Calculated properties

We ran GGA-PBEsol on SrPbHfTiO6 (#47) (remark: doubtful: the cell and its end members may not have kept one structure) and found that its ΔH_mix relative to Sr2HfTiO6 (P4/mmm) and Pb2HfTiO6 (P4/mmm) is -0.819 meV atom⁻¹.